Computed values

We ran PW91 on LiAgSn2 (space group No. 164) (under 2 GPa pressure) and found that its DOS near EF (about ±0.2 eV) is 0.381 states/eV per atom and its average electron speed at the Fermi level is 9.833 10⁵ m/s.
We ran DFT (LDA) on Ru2RhNi (space group No. 10) (under 5 GPa pressure) and found that its DOS near EF (about ±0.2 eV) is 1.258 states/eV per atom and its average electron speed at the Fermi level is 3.730 10⁵ m/s.
We ran DFT (r2SCAN) on ordered Ta0.5Nb0.5S4 (space group No. 89) and found that its DOS near EF (about ±0.2 eV) is 0.209 states/eV per atom.
When ordered Ni2Ge1.5Si1.5 (space group No. 187) is calculated with DFT (LDA), the DOS near EF (about ±0.2 eV) is 0.303 states/eV per atom.
We ran WC on rock-salt LuN and found that its DOS near EF (about ±0.2 eV) is 0.043 states/eV per atom.
We ran RPBE on Pt3Cd3Ga2 (space group Pmm2) (at 16 GPa) and found that its DOS near EF (about ±0.2 eV) is 0.323 states/eV per atom.
When Fe3Co3Cd2C2 (space group No. 99) is calculated with WC, the DOS near EF (about ±0.2 eV) is 0.823 states/eV per atom, the degree of spin polarisation around EF is -61.15 % and the maximum site-projected spin moment is 1.512 Bohr magnetons.
We ran DFT (PBEsol) on VN (space group No. 187) (at the lattice parameters of TaN) (remark: doubtful) and found that its DOS near EF (about ±0.2 eV) is 0.181 states/eV per atom.
We ran DFT (PBE) on Ta2WS6 (space group No. 8) and found that its DOS near EF (about ±0.2 eV) is 0.527 states/eV per atom.
We ran DFT (PBE) on B2NP (space group R-3m) and found that its DOS near EF (about ±0.2 eV) is 0.248 states/eV per atom.
When Mo6AlIn (space group Pm-3) (on the lattice of Nb6AlIn) is calculated with DFT (PBE), the DOS near EF (about ±0.2 eV) is 0.647 states/eV per atom.
When In3GaN3Sb (space group No. 25) is calculated with DFT (PBEsol), the DOS near EF (about ±0.2 eV) is 0.136 states/eV per atom.